Formula & Theory & Remark & Total-energy difference E − E_P1 [meV/atom] \\
\hline
alpha-quartz silicon(IV) oxide & LAK & doubtful: it includes the strain energy of another functional's geometry & -71.26 \\